DFT results

Q: What does rev-vdW-DF2 give for adsorbed CH3CH2CH2 on Ni–Si-terminated NiSi(010) (lattice constants ordered b < a < c)?
A: The net Bader charge on the adsorbate is -0.62 e, the work function change on adsorption (one adsorbate per 1.16 nm²) is -0.38 eV and the highest harmonic wavenumber of the adsorbate is 3009 cm-1.

Task: estimate the a mean-field microkinetic model on optB88-vdW//rev-vdW-DF2 (worse than guessing on published processes) result for thermal ALD of NiAl on Al/Ni-terminated NiAl(110) from Ni(CH2CHCH2)Cp, then Al(N(CH3)2)3, then H2 (doses: 10 Pa for 2 s then 100 Pa for 10 s then 100 Pa for 10 s, with 5 s purges) (remark: this model missed its lab check; the model has no sink for the precursor's carbon, so any that stays limits growth; the cycles deposit an excess of the co-reactant's metal, off the film's composition; the co-reactant alone keeps depositing its own metal).
Answer: net Al growth per cycle (400 °C) 200 atoms/nm² and net Ni growth per cycle (400 °C) 0.47 atoms/nm²

Task: estimate the transition-state theory on r²SCAN+rVV10 result for the reaction Si2H6 → SiH2(SiH3)* + H* (opening one of the surface's Si-Si bonds) on Si(100)-(2×1), with one Cl on each dimer atom (1.18 nm² cell, gas at 10 Pa) (remark: this method missed its lab check on sticking probabilities; a higher saddle may lie on the way; a lower, reacted state exists; with estimated vibrations).
Answer: log10 of the prefactor of the reaction from the adsorbed state in s⁻¹ (250 °C) 11.1 and log10 of the rate constant of the reaction from the adsorbed state in s⁻¹ (250 °C) -9.4

Task: estimate the HSE result for a F atom occupying an O lattice site next to a Sn monovacancy in rutile SnO2 (charge -2, spin 1/2, about C1 symmetry, nucleus: Sn with 6 O at 1.97 to 2.10 Å, 5.05 Å from the atom with the most spin) (remark: the isotropic part lacks core polarization).
Answer: principal ¹¹⁹Sn hyperfine value (smallest in size) 10.6 MHz, principal ¹¹⁹Sn hyperfine value (middle in size) 13.2 MHz and principal ¹¹⁹Sn hyperfine value (largest in size) 13.2 MHz